DFT results

At the r²SCAN+rVV10 level, a 5-atom Fe cluster on single-layer hexagonal BN (without surface reaction) (remark: this method missed its lab check) shows an energy of the heaped or upright form relative to the flat-lying form of -1.27 eV.
At the GGA-PBEsol level, Sb_3 on O-terminated TiN(111), O filling every site of the next N layer (without surface reaction) (remark: the same calculation in r2SCAN+rVV10 missed its lab check; an idealized termination) shows an energy of the heaped or upright form relative to the flat-lying form of 1.20 eV.
At the RPBE level, Bi cluster with 5 atoms on Ag(111) (without surface reaction) (remark: the same calculation in r2SCAN+rVV10 missed its lab check) shows an energy of the heaped or upright form relative to the flat-lying form of 0.60 eV.
According to GGA-PBEsol, bismuth cluster (n = 4) on a monolayer WS2 support (without surface reaction) (remark: the same calculation in r2SCAN+rVV10 missed its lab check) has an energy of the heaped or upright form relative to the flat-lying form of -1.90 eV.
At the GGA-PBEsol level, Sn_5/RuO2(110) (clean surface) (without surface reaction) (remark: the same calculation in r2SCAN+rVV10 missed its lab check; the slab's magnetism may be an artefact) shows an energy of the heaped or upright form relative to the flat-lying form of 1.36 eV.
According to HSE06+D3(BJ)//r²SCAN+rVV10, Mn_2/1T-HfS2 (monolayer) (without surface reaction) (remark: the same calculation in r2SCAN+rVV10 missed its lab check; the program warned about an electronic state) has an energy of the heaped or upright form relative to the flat-lying form of 0.58 eV.
At the GGA-PBEsol level, iron cluster (n = 3) on a monolayer MoSe2 support (without surface reaction) (remark: the same calculation in r2SCAN+rVV10 missed its lab check; rests on an intact structure that is metastable against reacting with the surface; the flat form isn't level) shows an energy of the heaped or upright form relative to the flat-lying form of -0.06 eV.
At the RPBE level, a 6-atom zinc cluster on oxygen-covered Ru(0001) (1/4 monolayer, hcp hollows, 2×2) (without surface reaction) (remark: the same calculation in r2SCAN+rVV10 missed its lab check; a larger cell may hold a lower, longer shape; rests on an intact structure that is metastable against reacting with the surface) shows an energy of the heaped or upright form relative to the flat-lying form of 0.42 eV.